crystal	case	functional	remark	result
iridium (111) surface with adsorbed OH	1.03 nm² cell	r2SCAN+rVV10//rev-vdW-DF2	a forced packing, past saturation	average formation energy per adsorbate with respect to H2O and H2 gases, 16.5 adsorbates/nm² 0.08 eV
adlayer of iPr-amd on Ni(111)	1.32 nm² cell, iPr-amd: N,N'-diisopropylacetamidinate	r2SCAN+rVV10//rev-vdW-DF2	not checked against measurements	mean formation energy per adsorbate at 0.8 per nm², referenced to CH4(g), NH3(g) and H2(g) 5.82 eV; mean formation energy per adsorbate at 1.5 per nm², referenced to CH4(g), NH3(g) and H2(g) 5.98 eV
Cl adatom layer on the (321) face of molybdenum	1.11 nm² cell	rev-vdW-DF2	the surface itself rearranges; a forced packing, past saturation	E_f per adsorbate at 14.4 nm⁻² (average, referenced to Cl2(g)) -2.02 eV
layer of CH adsorbed on the nickel/silicon-terminated (010) face of NiSi (indexed with b < a < c)	1.16 nm² cell	optB88-vdW//rev-vdW-DF2	not checked against measurements; the surface itself rearranges; lies above a mixture of thinner and denser layers in rev-vdW-DF2	average formation energy per adsorbate with respect to CH4 and H2 gases, 11.3 adsorbates/nm² 1.62 eV